Compound; Case; Functional; Remark; Result
missing oxygen atom in amorphous In-Ga-Zn oxide with In, Ga and Zn in the atomic ratio 2:1:3; sample #2, 162 atoms; HISS + transition-state theory with r2SCAN prefactors; "a learned potential made the glass; not checked against measurements; corrected for the glass's own relaxation"; "log10 of the defect's diffusivity in cm²/s (charge +2, at 100 °C) -13.6; log10 of the defect's diffusivity in cm²/s (charge +2, at 200 °C) -10.8; log10 of the defect's diffusivity in cm²/s (charge +2, at 300 °C) -9.0; log10 of the defect's diffusivity in cm²/s (charge +2, at 400 °C) -7.7"
the gas-phase dissociative electron attachment e⁻ + In(O2CH) → In + O2CH⁻; -; PBE0-D3(BJ)//ωB97X-D3(BJ); not checked against measurements; thermochemical threshold energy at 0 K 0.96 eV
surface-bound SiF2I2 on silicon-terminated C54-TiSi2(111); -; rev-vdW-DF2; -; "F-Si bond length within the adsorbate 1.59 Å; longest Si-I bond length within the adsorbate 2.43 Å"
amorphous mixed oxide of indium, gallium and zinc in the atomic proportions 3:1:2; "O atom (neighbours Zn at 1.87 Å (which has 3 O), Zn at 1.97 Å (4 O), In at 2.14 Å (6 O); 3.0 Å from the defect) at an O vacancy (charge +1; the missing O was bonded to 1 In, 1 Ga and 2 Zn; nearest metals Ga at 2.0 Å, Zn at 2.1 Å, Zn at 2.3 Å, In at 2.6 Å and Ga at 3.3 Å)"; LAK on r2SCAN geometries; "not checked against measurements; a learned potential made the glass; this form is never the stable one in HSE06"; "isotropic ¹⁷O hyperfine coupling -14.3 MHz; principal ¹⁷O hyperfine value (smallest in size) -8.4 MHz; principal ¹⁷O hyperfine value (middle in size) -8.7 MHz; principal ¹⁷O hyperfine value (largest in size) -25.7 MHz"
gaseous TeH(vinyl); name: hydrido(vinyl)tellurium; binary-encounter-Bethe (BEB) theory on Hartree-Fock orbitals with an ωB97M-V threshold; not checked against measurements; "total electron-impact ionization cross section at 10 eV 0.553 Å²; total electron-impact ionization cross section at 12 eV 1.37 Å²; total electron-impact ionization cross section at 15 eV 2.97 Å²; total electron-impact ionization cross section at 20 eV 5.32 Å²; total electron-impact ionization cross section at 30 eV 8.34 Å²; total electron-impact ionization cross section at 50 eV 10.3 Å²"
dangling bond on a silicon atom with two nitrogen and one oxygen nearest neighbors, in the vicinity of the Si2N2O/Si(001) interface; a-Si2N2O side of interface 2, d = 3.4 Å; HSE06; one site in one model; "net spin moment (charge state +1) 0.00 μB; length of the Si atom's shortest bond, to N (charge state +1) 1.644 Å; intrinsic atomic orbital (IAO) charge of the Si atom (charge state +1) 1.61 e"
amorphous Si3N4 surface with 4.3 NH2 nm⁻² and 4.3 NH nm⁻²; "reaction [C5H7O2]* + Hf(NO3)4 → NO3* + [C5H7O2]Hf(NO3)3 at a full inhibitor layer of acetylacetone (enol) (bound by Hacac + NH2* → C5H7O2* + NH3; 3.4 per nm²), in-plane cell area 1.16 nm², pressure of the gas 10 Pa"; transition-state theory on optB88-vdW//r2SCAN+rVV10; "not checked against measurements; a higher saddle may lie on the way; from a constrained structure, not a true saddle; its edge-sharing tetrahedra may be unusually reactive; one patch of a glass that a learned potential made; the slab has a lower form; with estimated vibrations"; "log10 of the net rate per site in s⁻¹, ignoring competing reactions (150 °C) -38.4; log10 of the net rate per site in s⁻¹, ignoring competing reactions (250 °C) -29.5; log10 of the net rate per site in s⁻¹, ignoring competing reactions (350 °C) -25.3"
substitutional Ge at the Al site 4.3 Å below the Al/Rh-terminated RhAl(110) surface; -; RPBE on rescaled rev-vdW-DF2 geometries; the same calculation in rev-vdW-DF2 missed its lab check on pure metals; substitution energy (Ge taken from solid Ge, Al returned to solid Al) 1.57 eV
Mo substituting for Al at the (101)[010] symmetric tilt grain boundary in θ-CuAl2; one solute atom per 0.92 nm²; PBEsol; "not checked against measurements; a lower structure of the clean boundary exists"; Rice-Wang change in the work of separation per solute atom (negative if embrittling) (solute at its most stable site on either fracture surface) 0.34 eV
Y-doped m-Hf0.5Zr0.5O2 (P21/c), 6.25 cat% Y, with 1.56% compensating O vacancies; zero stress, one Hf15Zr15Y2O63 special quasirandom structure (SQS); LDA; -; "shortest edge of the pseudocubic cell 5.103 Å; middle edge of the pseudocubic cell 5.164 Å; longest edge of the pseudocubic cell 5.256 Å"
OH-terminated amorphous InGaZnO4 (6.9 OH nm⁻²); C atom (bonded to H, O and 2 C) of intact adsorbed iPrOH, coverage = 0.86/nm2; PBEsol ΔSCF on r2SCAN+rVV10 geometries; "not checked against measurements; one small patch, and a learned potential made the glass; the surface is metastable, as it has a lower form"; core-level C 1s binding-energy shift (relative to C bonded to H, O and 2 C in gaseous iPrOH) -0.63 eV
dissociation of adsorbed Al(CH3CH(CH2)CH3)Cl into adsorbed Al(CH3CH(CH2)CH3) and adsorbed Cl on the Al-terminated RuAl(100) surface; -; rev-vdW-DF2; -; "Al-Cl distance in the transition state (breaking bond) 3.83 Å; magnitude of the transition state's imaginary frequency (rigid slab) 8 cm-1; net Bader charge on the adsorbate in the transition state 0.07 e; zero-point correction to the forward barrier -0.01 eV"